First-principles data

r2SCAN+rVV10 run on Ba2C6As in R-3m finished: width of the hyperbolic range of photon energy = 0.73 eV, chroma C* = 12, lightness L* = 50, redness a* = 8, yellowness b* = -9, least plasma energy over polarisations = 1.44 eV
DFT (r2SCAN) run on MnLi2N2 in P-3m1 finished: electron effective mass = 1.21 electron masses